First-principles data

[TPSS] PbNbO3 in Pm-3m, using the PbTiO3 cell parameters: D(E) averaged from about 0.2 eV below to about 0.2 eV above E_F = 0.366 states/eV per atom